amorphous In-Zn-O with In:Zn = 1:2, Zn atom (bonded to 4 O; 2.37 Å from the defect) at interstitial H (charge +1; as a hydroxyl; nearest metals Zn at 2.4 Å, Zn at 2.4 Å, Zn at 2.5 Å, Zn at 2.6 Å and In at 2.8 Å) | r²SCAN (remark: such values missed their lab check; a learned potential made the glass; the sign means little, as η is near 1) | ⁶⁷Zn quadrupole coupling constant (C_Q) -18.3 MHz | electric field gradient asymmetry parameter 0.93
amorphous Ga-Zn-O with Ga:Zn = 1:5, Zn atom (bonded to 4 O; to 5 O without the defect; 3.95 Å from the defect) at an O vacancy holding two H (charge +2; as one H on metal and a hydroxyl; the missing O was bonded to 2 Ga and 1 Zn; nearest metals Ga at 1.7 Å, Zn at 2.0 Å, Ga at 2.9 Å, Zn at 3.0 Å and Ga at 3.3 Å) | r²SCAN (remark: such values missed their lab check; a learned potential made the glass) | ⁶⁷Zn quadrupole coupling constant (C_Q) -23.3 MHz | electric field gradient asymmetry parameter 0.81